First-principles data

formula, system, theory, remark, result
amorphous ternary oxide containing indium and zinc in a mole ratio of 1 to 1, "In atom (bonded to 4 O; to 5 O without the defect; 2.71 Å from the defect) at an O vacancy (charge +2; the missing O was bonded to 4 In; nearest metals In at 2.6 Å, In at 2.7 Å, In at 2.7 Å, In at 2.8 Å and Zn at 3.4 Å)", HSE06 on r2SCAN geometries, "such values missed their lab check, which had only other elements; a learned potential made the glass; includes a lasting rearrangement of the glass", nuclear quadrupole interaction constant C_Q(¹¹⁵In) -197 MHz
amorphous ternary oxide containing indium and zinc in a mole ratio of 2 to 1, "In atom (with a share of the trapped electrons; neighbours O at 2.10, 2.10 and 2.34 Å; H at 2.39 Å; nearest metal In at 2.78 Å; 1.41 Å from the defect) at an O vacancy holding one H (charge -1; as H on metal; the missing O was bonded to 2 In and 1 Zn; nearest metals In at 1.4 Å, In at 2.0 Å, Zn at 3.1 Å, Zn at 3.2 Å and In at 3.7 Å)", DFT (r2SCAN), "such values missed their lab check, which had only other elements; a learned potential made the glass; metals trap two of the electrons, and in HSE06 such forms are almost never as stable as charge +1; includes a lasting rearrangement of the glass", nuclear quadrupole interaction constant C_Q(¹¹⁵In) 320 MHz; EFG asymmetry parameter η 0.75